According to HISS, (O2)_i in a-InGaZnO4 (3 K/ps quench) (at a site beside a void where it rests at charge 0 as a triplet O2 molecule, with O bonded to Zn at 2.43 Å, and O bonded to no metal) (remark: a learned potential made the glass; not checked against measurements, and a related check on crystals missed; one site in one model) has a (-1/-2) level's depth below the conduction band minimum of 0.91 eV.